Computed values

[PET-OMat-S (machine-learned potential)] monoclinic europium orthoniobate, hafnium substitutional on europium, 1 of 4 replaced: substitution energy E_sub = -2.83 eV
[DFT (LDA)] AsGa2P (R-3m): computed band-gap energy = 0.41 eV [lab value: GaP0.5As0.5 (alloy, F-43m): band gap = 2.05 eV]
[DFT-HSE06] Ge2Sb4Se3Te5 (Cm), Bi substituting for Te (site 5 of 5), 1 in 15 (remark: doubtful: it includes the strain energy of another functional's geometry): substitution energy E_sub = 0.51 eV
[GAM] AlLa2Pt4Si3 (C222): density of states within about 0.4 eV of the Fermi energy = 0.597 states/eV per atom
[DFT-r2SCAN] AlCuRh2 (Fm-3m), zinc substitutional on copper, 1 of 8 replaced: lattice parameter along the a axis = 5.923 Å, average distance from the impurity site to the 8 nearest atoms = 2.568 Å, relative change in volume per atom = 0.234 %
[DFT-r2SCAN] RbTe (Pbam), neutral Te vacancy, 32-atom cell, Te-rich: E_f = 1.04 eV
[DFT-PBEsol] TaNb2Mo3 (Pmma): formation energy from the elements = -0.09 eV atom⁻¹
[DFT-PBEsol] In5AlP4Sb2 (Pm): V/N = 27.4 Å^3/atom
[r2SCAN+rVV10] Cs2F4V (I4/mmm), oxygen substitutional on fluorine (next to 1 V), 1 of 20 replaced (remark: not the ground state; doubtful: the run may have ended in a false, metastable or unconverged electronic or spin state): substitution energy E_sub = 1.71 eV
[MVS] Fe2Nb2O7 (1 1 0) surface (C2/m), d_slab = 10.0 Å: ionisation energy = 4.29 eV
[DFT-r2SCAN] Mg3Pb4Se7 (C2/m), (100) surface, 8.3 Å film: electron affinity χ = 4.26 eV
[DFT-r2SCAN] BeRuSi (Fmm2): V/N = 11.1 Å^3/atom